Calculated properties

rhombohedral ordered Mg$_{0.25}$Zn$_{0.75}$Se$_{0.25}$Te$_{0.75}$ (space group R3m), As$_{Se}$, 1/4 substitution
functional: HSE06
remark: doubtful
net spin magnetic moment per cell: 0.250 Bohr magnetons
maximum spin magnetic moment on a single atom: 0.048 Bohr magnetons

β-TiCu$_{4}$, (001)-oriented surface, 19.2 Å thick
functional: r²SCAN
surface energy γ: 2.04 J m-2

cubic Pb$_{2}$AlTaO$_{6}$ (space group Fm-3m), Ti$_{Al}$, 1/4 substitution
functional: PBEsol
lattice constant a: 7.867 Å
average distance from the impurity site to the 6 nearest atoms: 1.962 Å
relative change in volume per atom: 1.508 %

Cd4ZnSe4S (space group P1)
functional: PET-OMat-S (machine-learned potential)
Voigt–Reuss–Hill shear modulus: 18.03 GPa
polycrystalline Young's modulus (Hill): 48.05 GPa
highest zone-center phonon frequency of the computed cell: 267.0 cm^-1
mixing enthalpy with respect to I-4 Cd$_{4}$ZnS$_{5}$ and I-4 Cd$_{4}$ZnSe$_{5}$: 2.230 meV atom⁻¹
Poisson's ratio (Voigt–Reuss–Hill average): 0.332
polycrystalline P-wave velocity: 3.727 km/s

tetragonal CaTi$_{2}$Ir$_{2}$ (space group I4/mmm), (100)-oriented surface, 4.2 Å thick
functional: MACE-MPA-0 (machine-learned potential)
surface energy γ: 1.32 J m-2

CaC4O4 (space group I41/amd), neutral C vacancy (3-fold site), 36-atom cell
functional: vdW-DF
net spin magnetic moment per cell: 2 Bohr magnetons
maximum spin magnetic moment on a single atom: 1.200 Bohr magnetons

L12-ordered Fe$_{3}$Pt, Nb$_{Fe}$, 1/24 substitution
functional: PBEsol
lattice constant a: 3.683 Å
average distance from the impurity site to the 12 nearest atoms: 2.660 Å
relative change in volume per atom: 0.809 %

HfTaNbC3 (space group P3m1), Si substituting for C (site 5 of 6), 1 in 24
functional: r²SCAN
energy of substitution: 2.68 eV

cubic Fe$_{2}$Al$_{3}$Si (space group Fd-3m), Au$_{Fe}$, 1/8 substitution
functional: MACE-MPA-0 (machine-learned potential)
energy of substitution: 1.27 eV

cubic IrPdCuGa (space group F-43m), (110)-oriented surface, 10.6 Å thick
functional: r²SCAN
mean distance to the closest neighbouring atom: 2.551 Å
height difference between the highest and lowest nuclei in the film: 8.615 Å
shortest interatomic contact: 2.503 Å

rhombohedral Mg$_{9}$LaY$_{2}$ (space group R-3m), K$_{La}$, 1/4 substitution
functional: r2SCAN+SOC
remark: doubtful: it includes the strain energy of another functional's geometry
energy of substitution: 1.27 eV

Ga6P5Sb (space group P3m1), neutral Ga vacancy (site 5 of 6), 48-atom cell
functional: r²SCAN
remark: doubtful: the moment doesn't fit the electron count, so bands are partly filled on this k-mesh
net spin magnetic moment per cell: 0.556 Bohr magnetons
maximum spin magnetic moment on a single atom: 0.051 Bohr magnetons

monoclinic ordered Ga$_{0.75}$Al$_{0.25}$P$_{0.5}$As$_{0.5}$ (space group Pm), neutral Al$_{Ga}$ (site 2 of 3), 32-atom host supercell
functional: HISS
calculated largest eigenvalue gap in the neighborhood of the Fermi level: 2.381 eV
calculated HOMO-LUMO gap: 2.381 eV

monoclinic InAlTe$_{3}$ (space group Cc), (010)-oriented surface, 12.9 Å thick
functional: r2SCAN+D3(BJ)-ATM
CBM depth below vacuum: 4.16 eV

rhombohedral ordered Mg$_{0.25}$Cd$_{0.75}$S$_{0.25}$Te$_{0.75}$ (space group R3m), (11-20)-oriented surface, 6.7 Å thick
functional: PET-OMat-S (machine-learned potential)
surface energy γ: 0.24 J m-2

SrH2S2 (space group P-3m1), sheet, 4 layers
functional: r2SCAN+D3(BJ)
energy of cleavage: 0.26 J m-2

Sc4Pd2NiZn (space group R-3m), Ag substituting for Zn, 1 in 4
functional: r2SCAN+SOC
energy of substitution: 0.25 eV

tetragonal Hf$_{2}$MnB$_{2}$ (space group P4/mbm)
functional: PBEsol
enthalpy of formation: -0.70 eV/atom

orthorhombic RuPdGeSi (space group Pmn2$_{1}$), Pb$_{Si}$, 1/8 substitution
functional: PBE0-1/3
calculated HOMO-LUMO gap: 0.000 eV

trigonal LaNi$_{3}$GaB (space group P-31m), neutral Ni$_{Ga}$, 36-atom host supercell
functional: PBEsol
mean density of states in a window of roughly ±0.4 eV centred on E$_{F}$: 0.584 states/eV per atom

rhombohedral Sc$_{4}$IrCo$_{2}$ (space group R-3m), neutral V$_{Co}$, 28-atom host supercell
functional: TM
mean density of states in a window of roughly ±0.4 eV centred on E$_{F}$: 0.625 states/eV per atom

trigonal MgCd$_{2}$Te$_{3}$ (space group P3m1), Sb$_{Te}$ (site 5 of 6), 1/18 substitution
functional: MS1
remark: doubtful: the moment doesn't fit the electron count, so bands are partly filled on this k-mesh
net spin magnetic moment per cell: 0.587 Bohr magnetons
maximum spin magnetic moment on a single atom: 0.087 Bohr magnetons

GaCl$_{3}$, ultrathin sheet
functional: PBEsol
remark: doubtful: two programs disagree under PBEsol
CBM depth below vacuum: 3.91 eV

In2S2Se (space group C2/c)
functional: HSE06
enthalpy of formation: -0.62 eV/atom